DFT results

compound; method; remark; effective work function [eV]
zirconia covered by crystalline Ag3Pt; r2SCAN; "a learned potential made the glass; this method failed its lab check"; 4.551
zirconia covered by crystalline HfLu, interfacial oxygen 4.5 nm⁻²; r2SCAN; "a learned potential made the glass; this method failed its lab check"; 3.294
largely disordered Pb3Al on amorphous ZrO2 with 7 O/nm² between them; r2SCAN; "a learned potential made the glass; this method failed its lab check"; 4.510
zirconia covered by largely disordered CaCd; r2SCAN; "a learned potential made the glass; this method failed its lab check"; 3.430